Simulation summary

Compound; Case; Theory; Remark; Calculated mean energy of the Bi s level in the gap above the valence band edge [eV]; Calculated Bi-s impurity band bottom relative to E_V [eV]; Calculated top of the bismuth s level in the band gap relative to the valence band maximum [eV]; Bi s gap-state filling [%]; Percentage of the Bi s defect level within the gap projected onto Bi [%]
C2/m β-Ga₂O₃ with 4.17% Bi-for-Ga substitution (1.6×10²¹ dopants per cm³); periodic neutral impurity centers of C_1h symmetry, 6 O in the first coordination shell, pristine r2SCAN lattice vectors, non-SOC calculation; HSE06 on r2SCAN geometries; not checked against measurements; 1.66; 1.60; 1.72; 100; 30